| Formula | Symmetry | System | Theory | Remark | Result |
|---|---|---|---|---|---|
| lithium holmium antimonide (Li3HoSb2) | P-3m1 | Li_i defect | hybrid DFT (HSE06) | 4f levels left out | (0/+) level relative to the valence band maximum 0.14 eV; (0/+) level's depth below the conduction band minimum 0.00 eV |
| PbSnTe2 | R3m | Sn vacancy, in the growth that favours it most | r2SCAN+rVV10 with HSE06 band edges | - | formation energy at the VBM for charge state 0 0.18 eV; formation energy at the VBM for charge state -1 0.19 eV; formation energy at the VBM for charge state -2 0.21 eV |
| Ba2As2S5 | Pca2_1 | (2 1 0) face, terminated by half a layer of As2S10 over AsS, from the bulk band edges | hybrid DFT (HSE06) | - | valence band maximum below the vacuum level 5.39 eV |
| CuAl0.75Ga0.25Se2 | I-42d | random alloy | DFT (r2SCAN) | - | heat of formation -0.71 eV atom⁻¹ |